First-principles data

C2H8Br3CuNO in P-1, (011) slab, terminated by 2 H, with 2 H and C beneath | r²SCAN+rVV10 | moment within spheres of topmost atoms (Cu) 0.50 μB
GeTa2O6 in Cc, O(i) center, under the most favorable growth conditions for the defect | r²SCAN with HSE06 band edges | formation energy with Fermi level at valence band top (charge +2) -0.28 eV | formation energy with Fermi level at valence band top (charge +1) 0.99 eV | formation energy with Fermi level at valence band top (charge 0) 1.82 eV | formation energy with Fermi level at valence band top (charge -2) 6.32 eV